We ran HSE06 on a Zn vacancy defect (Vac_Zn) in zincblende ZnSe (spin magnetic moments of 0 and 1 μB in charge states 0 and -1, respectively, metastable in charge state -1) (remark: one vibration describes it poorly; such values missed their lab check) and found that its effective phonon energy (charge 0, along the 0/-1 configuration coordinate) is 24 meV, its Huang Rhys factor (charge -1, from the geometry of charge 0) is 94 and its effective phonon energy (charge -1, along the 0/-1 configuration coordinate) is 20 meV.
When Li on Ga's site next to Zn on Ga's site in wurtzite GaN in P63mc (net spin 2 μB at charge -1 and 1 μB at charge -2) is calculated with HSE06 (remark: the pair isn't bound at some charges; such values missed their lab check), the effective phonon energy (charge -1, along the -1/-2 configuration coordinate) is 35 meV, the relaxation energy (charge -2, from the geometry of charge -1) is 0.76 eV, the Huang Rhys factor (charge -2, from the geometry of charge -1) is 16, the effective phonon energy (charge -2, along the -1/-2 configuration coordinate) is 43 meV and the emission width at 0 K (electron capture at charge -1) is 0.45 eV.